Calculated properties

1. FePt2Ni9 in P4/mmm, +2% uniaxial strain along [001]: PBE volume 11.9 Å³/atom
2. Sr2TiRuO6 in I4/m, +1.6% biaxial strain in the (001) plane, other dimensions held: PBEsol (remark: doubtful) spin polarisation near the Fermi level -50.28 %